Crystal  Space group  Case  Method  Lattice contribution to the c-axis thermal conductivity at 110 K from Boltzmann transport theory at the r2SCAN level [W m-1 K-1]
intermetallic RuGa2  Fddd  temperature: 110  DFT (r2SCAN)  30.38